Simulation summary

C14H9Cl2NO (P21) was studied in r2SCAN+rVV10, where its number of electrons in occupied 2p states per C atom equals 2.7, its barycentre of the filled part of the C 2p band referenced to the valence band edge E<sub>v</sub> equals -4.90 eV, its number of electrons in occupied 1s states per H atom equals 0.7, its barycentre of the filled part of the H 1s band referenced to the valence band edge E<sub>v</sub> equals -5.70 eV, its number of electrons in occupied 2p states per O atom equals 4.6 and its barycentre of the filled part of the O 2p band referenced to the valence band edge E<sub>v</sub> equals -3.28 eV.

Within DFT-r2SCAN, orthorhombic ordered Cs<sub>0.5</sub>K<sub>0.5</sub>C (Pnma) is found to have an energy above hull (E<sub>hull</sub>) of 189 meV/atom, a crystal binding energy relative to isolated atoms of 4.05 eV per atom and a density of 2.99 g/cm³.

orthorhombic NaSCN (Pnma) was studied in DFT-r2SCAN, where its energy above hull (E<sub>hull</sub>) equals 60 meV/atom, its crystal binding energy relative to isolated atoms equals 4.56 eV per atom and its density equals 1.79 g/cm³. In the lab, it shows a density of 1.73 g/cm³ (rhombic, 293 K).

HfZr3 (Pmm2) was studied in DFT-r2SCAN, where its volume-normalised absorption cross-section of a small spherical particle in water over 400–700 nm equals 11 μm²/μm³ and its volume-normalised absorption cross-section of a small spherical particle in water over 700–1350 nm equals 3.8 μm²/μm³.

Within DFT-r2SCAN, monoclinic La<sub>12</sub>Ir<sub>5</sub>Pt<sub>2</sub> intermetallic (C2/m) is found to have a mean atoms-in-molecules (AIM) basin volume for La of 28.1 Å3, a mean atoms-in-molecules (AIM) basin volume for Ir of 37.5 Å3 and a mean atoms-in-molecules (AIM) basin volume for Pt of 34.0 Å3.

rhombohedral thallium strontium magnesium chloride (Tl<sub>2</sub>SrMgCl<sub>6</sub>) (R-3) was studied in r2SCAN+rVV10, where its E<sub>form</sub> equals -2.01 eV per atom.

Y3RhAg (C2/m) was studied in DFT-r2SCAN, where its volume-normalised absorption cross-section of a small spherical particle in water over 400–700 nm equals 21 μm²/μm³ and its volume-normalised absorption cross-section of a small spherical particle in water over 700–1350 nm equals 5.7 μm²/μm³.

Within DFT-r2SCAN, YHfNi2 (P4/mmm) is found to have an atomic volume of 17.5 Å³ per atom.